Simulation summary

Task: estimate the optB88-vdW//r²SCAN+rVV10 result for the reaction Ru(tmm)(CO)3 → Ru(tmm)(CO)2* + CO* (Ru(tmm)(CO)3 = tricarbonyl(trimethylenemethane)ruthenium) at a full inhibitor layer of pyridine (bound by pyridine → C5H4N* + ½ H2; 4.2 per nm²) on clean Pt(111) surface (1.67 nm² of surface per supercell) (remark: not checked against measurements).
Answer: energy change of reaction from isolated reactants to adsorbed products -0.46 eV

Q: What does rev-vdW-DF2//r²SCAN+rVV10 give for the reaction Al(iBu)3 → Al(iBu)2* + iBu* (Al(iBu)3 = triisobutylaluminium) at a full inhibitor layer of aniline (bound by aniline → C6H6N* + ½ H2; 2.7 per nm²), less one molecule per cell, on clean W(110) surface (1.48 nm² of surface per supercell) (remark: not checked against measurements)?
A: The energy change of reaction from isolated reactants to adsorbed products is -1.49 eV.

Task: estimate the ωB97M-V//r²SCAN+rVV10 result for the reaction O-H* + Hf(NMe2)4 → O-Hf(NMe2)3* + HNMe2 (Hf(NMe2)4 = tetrakis(dimethylamido)hafnium) at a full inhibitor layer of (dimethylamino)trimethylsilane (bound by SiMe3(NMe2) + H* → SiC3H9* + C2H7N; 3.1 per nm²), less one molecule per cell, on hydroxylated monoclinic HfO2(-111) slab with a terminal OH density of 2.3 nm⁻² and a bridging OH density of 2.3 nm⁻² (1.31 nm² of surface per supercell) (remark: not checked against measurements; a surface atom is drawn up, over an unknown barrier; the reference layer relaxed to a lower form).
Answer: energy change of reaction from isolated reactants to adsorbed products -0.86 eV

Task: estimate the rev-vdW-DF2//r²SCAN+rVV10 result for the reaction O-[C3H9Si]* + Ru(EtCp)(NC4H4) → O-Ru(NC4H4)* + [C3H9Si]EtCp (Ru(EtCp)(NC4H4) = (ethylcyclopentadienyl)(pyrrolyl)ruthenium) at a full inhibitor layer of (dimethylamino)trimethylsilane (bound by SiMe3(NMe2) + H* → SiC3H9* + C2H7N; 2.8 per nm²), less one molecule per cell, on a-SiO2 with a surface OH coverage of 4.1 per nm² (1.45 nm² of surface per supercell) (remark: not checked against measurements; one patch of a glass that a learned potential made; the slab has a lower form).
Answer: energy change of reaction from isolated reactants to adsorbed products 2.67 eV and net reaction energy with reactants and products at infinite separation 3.46 eV

Task: estimate the optB88-vdW//r²SCAN+rVV10 result for the reaction Si-H* + Hf(NEtMe)4 → Si-NEtMe* + HfH(NEtMe)3 (Hf(NEtMe)4 = tetrakis(ethylmethylamido)hafnium) on Si0.5Ge0.5(100)-(2×1), with one H on each dimer atom (1.22 nm² cell) (remark: not checked against measurements; one random arrangement of the alloy).
Answer: energy change of reaction from isolated reactants to adsorbed products -0.75 eV, net reaction energy with reactants and products at infinite separation 0.30 eV and desorption energy of the gaseous by-product 1.05 eV

Q: What does rev-vdW-DF2//r²SCAN+rVV10 give for the reaction Mo(CO)6 → Mo(CO)5* + CO* on bare TiC(100) (1.21 nm² cell) (remark: not checked against measurements)?
A: The reaction energy from the separated reactants to the adsorbed products, with the surface annealed is -1.36 eV.

Q: What does rev-vdW-DF2//r²SCAN+rVV10 give for the reaction Ru(EtCp)2 → C14H17Ru* + H* (by C-H scission; Ru(EtCp)2 = bis(ethylcyclopentadienyl)ruthenium) at a full inhibitor layer of p-toluidine (bound by toluidine → C7H8N* + ½ H2; 4.0 per nm²), less one molecule per cell, on bare Cu(111) (1.48 nm² cell) (remark: not checked against measurements; the inhibitors move aside, over an unknown barrier)?
A: The energy change of reaction from isolated reactants to adsorbed products is -0.04 eV.

Task: estimate the rev-vdW-DF2//r²SCAN+rVV10 result for the reaction Mo(cht)(CO)3 → Mo(cht)(CO)2* + CO* (and then CO leaves to the gas; Mo(cht)(CO)3 = tricarbonyl(cycloheptatriene)molybdenum) at a full inhibitor layer of ethanol (bound by EtOH → C2H5O* + ½ H2; 6.7 per nm²) on bare TiN(100) surface (1.78 nm² of surface per supercell) (remark: not checked against measurements).
Answer: energy change of reaction from isolated reactants to adsorbed products 1.46 eV and net reaction energy with reactants and products at infinite separation 1.63 eV

Task: estimate the optB88-vdW//r²SCAN+rVV10 result for the reaction C4H10O3P* + H* → C4H10 + HO3P* at a full inhibitor layer of butylphosphonic acid (bound by BuPO3H2 + OH* → PC4H10O3* + H2O; 1.4 per nm²) on amorphous WO3, OH coverage 4.1 nm⁻² (native WOx model) (1.46 nm² of surface per supercell) (remark: r2SCAN+rVV10 missed its lab check on layers' densities and losses; one patch of a glass that a learned potential made; other bonds change too).
Answer: reaction energy before product desorption 0.75 eV, ΔE_rxn to the separated products 1.28 eV and desorption energy of the gaseous by-product 0.53 eV

Q: What does r²SCAN+rVV10 give for the reaction [C2H3O2]* + MoCl5 → Cl* + [C2H3O2]MoCl4* at a full inhibitor layer of acetic acid (bound by AcOH + OH* → C2H3O2* + H2O; 4.1 per nm²), less one molecule per cell, on amorphous MoO3 with 4.1 OH/nm² (model of the native oxide on Mo) (1.46 nm² of surface per supercell) (remark: not checked against measurements; a structure isn't fully relaxed; one patch of a glass that a learned potential made; the reference layer relaxed to a lower form)?
A: The energy change of reaction from isolated reactants to adsorbed products is -0.67 eV.

Q: What does r²SCAN+rVV10 give for the reaction O-H* + Ru(dmbd)(CO)3 → O-Ru(CO)3(dmbd·H)* (Ru(dmbd)(CO)3 = tricarbonyl(2,3-dimethylbutadiene)ruthenium) on hydroxyl-covered hexagonal La2O3(0001) (OH coverage 10.0 nm⁻²) (1.20 nm² of surface per supercell) (remark: not checked against measurements; other bonds change too; the slab has a lower form; the surface has many forms, and lower ones may exist)?
A: The energy change of reaction from isolated reactants to adsorbed products is 0.37 eV.

Task: estimate the r²SCAN+rVV10 result for the reaction Ru(acac)2(CO)2 → Ru(acac)2(CO)* + CO (Ru(acac)2(CO)2 = bis(acetylacetonato)dicarbonylruthenium) on hydroxylated m-ZrO2(-111) surface (4.5 bridging OH/nm²) (1.33 nm² of surface per supercell) (remark: not checked against measurements).
Answer: energy change of reaction from isolated reactants to adsorbed products -0.74 eV, net reaction energy with reactants and products at infinite separation -0.14 eV, annealed-surface reaction energy, separated reactants to separated products -0.37 eV and desorption energy of the gaseous by-product 0.60 eV